Computed values

GGA-PBEsol run on t-phase HfO2 (P42/nmc) with 6.25% Cd (cation-site basis) and 3.12% compensating O vacancies (O-site basis), fully relaxed, single Hf30Cd2O62 SQS (remark: not checked against measurements; the tetragonal cell is distorted, and is tetragonal only on average) finished: shortest pseudocubic lattice parameter = 5.086 Å, intermediate pseudocubic lattice parameter = 5.087 Å, longest cell edge in the pseudocubic setting = 5.127 Å
GGA-PBEsol run on tetragonal HfO2 in P42/nmc with non-compensating O vacancies at 6.25% of the O sites, relaxed lattice, Hf32O60 simulation cell (remark: not checked against measurements; the tetragonal cell is distorted, and is tetragonal only on average) finished: shortest pseudocubic lattice parameter = 5.046 Å, intermediate pseudocubic lattice parameter = 5.047 Å, longest cell edge in the pseudocubic setting = 5.142 Å
r²SCAN run on beryllium-doped Hf0.5Zr0.5O2, antipolar orthorhombic phase (Pbca), 6.25% of cation sites doped, 3.12% of oxygen sites vacant as compensation, fully relaxed, single Hf15Zr15Be2O62 SQS (remark: not checked against measurements) finished: shortest pseudocubic lattice parameter = 5.042 Å, intermediate pseudocubic lattice parameter = 5.097 Å, longest cell edge in the pseudocubic setting = 5.217 Å
LDA run on Y-doped m-ZrO2 (P21/c, 6.25% cation substitution, 1.56% of O sites vacant for charge compensation, dopants filling successive cation planes normal to the polar-phase c axis), relaxed lattice, Zr30Y2O63 simulation cell finished: shortest pseudocubic lattice parameter = 5.116 Å, intermediate pseudocubic lattice parameter = 5.186 Å, longest cell edge in the pseudocubic setting = 5.265 Å
r2SCAN+rVV10 run on titanium-doped Hf0.5Zr0.5O2, antipolar orthorhombic phase (Pbca), dopant concentration 6.25% of cation sites, coherent with the (001) plane of the polar phase at -2% biaxial strain, in its own most stable orientation, one SQS supercell (Hf15Zr15Ti2O64) (remark: not checked against measurements) finished: shortest pseudocubic lattice parameter = 4.918 Å, intermediate pseudocubic lattice parameter = 5.138 Å, longest cell edge in the pseudocubic setting = 5.225 Å
LDA run on tetragonal HfO2:Sn (P42/nmc, Sn at 3.12% of cations), fully relaxed, single Hf31SnO64 SQS (remark: not checked against measurements) finished: shortest pseudocubic lattice parameter = 5.005 Å, intermediate pseudocubic lattice parameter = 5.005 Å, longest cell edge in the pseudocubic setting = 5.106 Å
r²SCAN run on tetragonal (P42/nmc) HfO2 with Ca on 3.12% of the cation sites and compensating vacancies on 1.56% of the O sites, stress-free, one quasi-random Hf31CaO63 cell (remark: not checked against measurements; the tetragonal cell is distorted, and is tetragonal only on average; the atoms moved further after the cell was relaxed, which leaves some stress) finished: shortest pseudocubic lattice parameter = 5.074 Å, intermediate pseudocubic lattice parameter = 5.074 Å, longest cell edge in the pseudocubic setting = 5.190 Å
r2SCAN+rVV10 run on cerium-doped ZrO2, antipolar orthorhombic phase (Pbca), dopant concentration 6.25% of cation sites, coherent with the (001) plane of the polar phase at -2% biaxial strain, in its own most stable orientation, one SQS supercell (Zr30Ce2O64) (remark: not checked against measurements) finished: shortest pseudocubic lattice parameter = 4.986 Å, intermediate pseudocubic lattice parameter = 5.183 Å, longest cell edge in the pseudocubic setting = 5.285 Å